a-In–Ga–Zn–O with cation ratio In:Ga:Zn = 5:1:3, O atom (bonded to 1 In and 2 Zn at 1.99 to 2.04 Å), defect-free, quenched sample 2 by DFT-r2SCAN (remark: such values missed their lab check; a learned potential made the glass) => ¹⁷O quadrupolar coupling constant C_Q -4.97 MHz, asymmetry parameter η of the electric field gradient tensor 0.64
a free-standing (101) film of 6 cation layers cut from rutile (P42/mnm) TiO2, 2×1 cell, with 1 NH3 taken up on each face per 50 Å² cell by r²SCAN+rVV10 (remark: not checked against measurements; sensitive to the arrangement of H) => unsigned vacuum potential jump ΔV_vac between opposite faces 0.00 eV, Δ(E_vac − E_VBM) relative to the bare film (bulk VBM, mean of the two faces) -1.29 eV
Mo-substituted SnO2 (P42/mnm, 3.12% of the Sn sublattice, dopant concentration 8.6×10²⁰ cm⁻³), periodic array of neutral dopants, at the undoped r2SCAN lattice, no spin-orbit coupling by DFT-r2SCAN (remark: not checked against measurements; dopant states pin the Fermi level, so the carrier count is an estimate) => mean energy of the lowest minority-spin Mo d level in the conduction band (above the valence band edge) 3.71 eV, bottom of the lowest minority-spin Mo d level in the conduction band (above the valence band edge) 3.58 eV, top of the lowest minority-spin Mo d level in the conduction band (above the valence band edge) 3.87 eV, filling of the lowest minority-spin Mo d level in the conduction band 0.0 %, share on Mo of the lowest minority-spin Mo d level in the conduction band 67 %
trivalent silicon defect bonded to three carbon atoms near the interface of SiO2 on the polar faces of 4H-SiC, 0.8 Å into the 4H-SiC from interface 1, the Si face, (0001), of 4H-SiC against SiO2, total charge 0, reaction: Si• + NH3 → Si-NH2 + H by RPBE + transition-state theory with a kT/h prefactor (remark: one path at one site in one model; an end point may not be fully relaxed; more than one step, with one saddle converged; not checked against measurements) => log10 of the backward rate constant in s⁻¹, including ZPE correction, at 125 °C 9.2, log10 of the backward rate constant in s⁻¹, including ZPE correction, at 400 °C 10.9
dissociative electron capture by gaseous PbOCl to give PbCl⁻ and atomic oxygen by PBE0-D3(BJ)//ωB97X-D3(BJ) (remark: not checked against measurements) => reaction threshold energy from thermochemistry at 0 K 1.39 eV
the reaction CCCC* → 2 C2* on Si-terminated C54-TiSi2(111) by r²SCAN+rVV10//rev-vdW-DF2 (remark: the same calculation in rev-vdW-DF2 missed its lab check; the surface itself rearranges) => forward activation barrier from the adsorbed reactant 1.14 eV
Si(100)-(2×1) with two Cl per dimer, one on each dimer atom, reaction Cl* + SiMe3(NMe2) → NMe2* + SiMe3Cl (SiMe3(NMe2) = (dimethylamino)trimethylsilane), 1.18 nm² cell by ωB97M-V//r²SCAN+rVV10 (remark: not checked against measurements) => energy of the adsorbed products relative to the separated reactants -0.65 eV, reaction energy including product desorption, relative to the separated reactants -0.33 eV, reaction energy for desorption of the gaseous product 0.32 eV
amorphous In-Ga oxide (In:Ga = 3:1), O atom (bonded to 3 In and 1 Ga; 3.35 Å from the defect) at an O vacancy holding one H (charge -1; as H on metal; the missing O was bonded to 2 In and 1 Ga; nearest metals In at 2.0 Å, In at 2.0 Å, In at 3.4 Å, In at 3.4 Å and In at 3.5 Å) by LAK on r²SCAN geometries (remark: such values missed their lab check; a learned potential made the glass; metals trap two of the electrons, and in HSE06 such forms are almost never as stable as charge +1) => ¹⁷O quadrupolar coupling constant C_Q 1.69 MHz
4H-Ag in P63/mmc, (11-20) top surface, current along [1-100], single crystal with fully diffuse surfaces by r²SCAN + a Boltzmann size-effect model (remark: not checked against measurements) => 295 K resistivity of a square nanowire, 5 nm × 5 nm cross-section 21.8 μΩ cm, 295 K resistivity of a square nanowire, 10 nm × 10 nm cross-section 11.8 μΩ cm, 295 K resistivity of a square nanowire, 20 nm × 20 nm cross-section 6.75 μΩ cm
amorphous form of InGaZnO4, Zn atom (bonded to 4 O; 3.40 Å from the defect) at an O vacancy holding two H (charge +2; as one H on metal and a hydroxyl; the missing O was bonded to 3 In and 1 Zn; nearest metals In at 1.8 Å, Zn at 2.0 Å, In at 2.4 Å, In at 2.6 Å and Ga at 3.5 Å) by DFT-r2SCAN (remark: such values missed their lab check; a learned potential made the glass; includes a lasting rearrangement of the glass) => QCC C_Q for Zn-67 19.7 MHz, asymmetry parameter η of the electric field gradient tensor 0.75
beta-Si3N4 in P63/m, H on N's site, 2c (on the threefold axis) N site, charge +2, no free-carrier scattering, averaged over directions by r²SCAN + T-matrix and Boltzmann transport (remark: this method missed its lab check on dopants that give free carriers; the defect's scattering is probably a little low; this method makes the pure crystal's conductivity far too high; rough, as a distortion around the defect is nearly unstable) => κ_ph (T = 300 K, n_def = 1 × 10¹⁷ cm⁻³) 204 W m⁻¹ K⁻¹, lattice component of the thermal conductivity at 300 K with 1 × 10¹⁸ defects per cm³ 201 W m⁻¹ K⁻¹, phonon thermal conductivity at 300 K and a defect density of 1 × 10¹⁹ cm⁻³ 175 W m⁻¹ K⁻¹, κ_L at 300 K with 1 × 10²⁰ defects/cm³ 100 W m⁻¹ K⁻¹, κ_L at 300 K with 1 × 10²¹ defects/cm³ 40.7 W m⁻¹ K⁻¹
gas-phase reaction Ru(MeCp)(dmpd) → Ru(MeCp) + dmpd, dmpd: 2,4-dimethylpentadienyl by a collision-limit estimate on r²SCAN-D4//PBE0-D3(BJ) (remark: not checked against measurements) => upper-limit estimate of log10(k_∞ / s⁻¹) at T = 200 °C -33.3, upper-limit estimate of log10(k_∞ / s⁻¹) at T = 300 °C -23.8, upper-limit estimate of log10(k_∞ / s⁻¹) at T = 400 °C -17.1
reaction Ni(CH2CHCH2)2(g) → Ni(s) + 3 C2H2(g) + 2 H2(g) by ωB97M-V with measured sublimation enthalpies (remark: this method missed its lab check) => heat of reaction at 298 K (ΔH) 4.76 eV
HCOOH* → HCOO* + H* on Mo(110) already carrying 5.3 × 10¹⁴ Cl adatoms/cm², 1.12 nm² cell by r²SCAN+rVV10//rev-vdW-DF2 (remark: the same calculation in rev-vdW-DF2 missed its lab check on clean surfaces' barriers; the layer rearranges into a higher form than its reference, and a lower one may exist; the barrier may be too high, as the path starts above the reactants' lowest state) => forward activation barrier from the adsorbed reactant 0.70 eV, E_TS − E(separately adsorbed products) 2.07 eV
Lu-substituted wurtzite GaN (50% cation-site substitution), stress-free, one quasi-random Ga24Lu24N48 cell, single domain by DFT (LDA) (remark: not checked against measurements) => piezoelectric tensor component e33 2.49 C/m², piezoelectric tensor component e31 -0.62 C/m², piezoelectric tensor component e15 -0.22 C/m², e31,f piezoelectric coefficient of a substrate-clamped film -2.55 C/m²
gaseous OsO2, name: osmium dioxide by ωB97M-V without VV10//ωB97X-D3(BJ) (remark: not checked against measurements) => rotationally averaged electronic polarisability in the static limit 6.55 Å^3
gas-phase dissociative electron attachment e⁻ + As(iPr)Cl2 → AsCl2⁻ + iPr by r²SCAN-D4//ωB97X-D3(BJ) (remark: not checked against measurements; a ground state's spin is unsure) => reaction threshold energy from thermochemistry at 0 K 0.63 eV
wurtzite Al0.67Sc0.33N with In on 16.7% of the cation sites, stress-free, one quasi-random Al24Sc16In8N48 cell, uniform polarization reversal through the layered hexagonal structure by HSE06 on r²SCAN+rVV10 geometries (remark: not checked against measurements) => energy barrier for polarization reversal 126.9 meV per formula unit
tellurium-I, oxygen on a lattice site, with the pure elements as reservoirs by DFT-HSE06 (remark: an unsure finite-size correction; not checked against measurements) => defect formation energy at mid-gap 0.07 eV, energetically most favorable charge state, Fermi level halfway between VBM and CBM 0.00 e, formation energy E_f of the defect with charge 0 for a Fermi level at the top of the valence band 0.07 eV, formation energy E_f of the defect with charge -2 for a Fermi level at the top of the valence band 1.05 eV
4H-silicon carbide, defect pair of chlorine replacing carbon and interstitial hydrogen, 4H polytype, charge +1, spin 1/2, on the quasi-cubic site of C, about C1 symmetry, nucleus: Si with 3 C at 1.83 Å, 1 Cl at 2.51 Å and 2 Si at 2.61 to 2.62 Å, with the most spin by DD-PBE0 on HSE06 geometries => Voronoi spin population of the atom 0.330 electrons
*Hf(NH)Br → *HfNBr + *H on the Hf/N-terminated HfN(100) facet by harmonic transition-state theory on rev-vdW-DF2 (remark: this method missed its lab check on barriers; the program warned about an electronic state; the barrier may be too low, as DFT didn't follow the whole path) => base-10 logarithm of the forward reaction rate constant in s⁻¹ at 200 °C 2.0, base-10 logarithm of the forward reaction rate constant in s⁻¹ at 300 °C 3.9, base-10 logarithm of the forward reaction rate constant in s⁻¹ at 400 °C 5.2, log10(k_rev/s⁻¹) at 300 °C, per site at unit coverages 7.3
gas-phase reaction SbMe2Et → SbMe2 + Et by ωB97M(2)//PBE0-D3(BJ) => bond dissociation enthalpy, ΔH_298 241.2 kJ mol⁻¹
gas-phase dissociative electron attachment e⁻ + AlH2Et → AlHEt⁻ + H by B2GP-PLYP-D3(BJ)//ωB97X-D3(BJ) (remark: not checked against measurements) => reaction threshold energy from thermochemistry at 0 K 2.63 eV
non-crystalline In-Zn oxide of metal composition In:Zn = 1:1, O atom (neighbours Zn at 1.91 Å (which has 4 O), Zn at 1.93 Å (3 O), In at 2.19 Å (5 O), In at 2.41 Å (6 O); 3.43 Å from the defect) at an O vacancy (charge +2; the missing O was bonded to 2 In and 1 Zn; nearest metals In at 2.0 Å, In at 2.1 Å, Zn at 2.8 Å, Zn at 3.3 Å and Zn at 3.5 Å) by LAK ΔSCF on r²SCAN geometries (remark: not checked against measurements; a learned potential made the glass; without the cell's charged background, about 0.2 eV higher per unit of positive charge) => O 1s core-level shift (CLS) from the mean O binding energy in the pristine film 0.42 eV